Computed values

| compound | space group | system | functional | density of electronic states g(E) within roughly 0.4 eV on either side of the Fermi level [states/eV per atom] |
|---|---|---|---|---|
| AlAg | R-3m | Ga_Al defect (next to 3 Ag and 9 Al), sublattice concentration 1/16 | r2SCAN | 0.257 |
| CsCl-type RhIn | Pm-3m | Zr substituting for In, 3.7% Zr | HSE06 | 0.406 |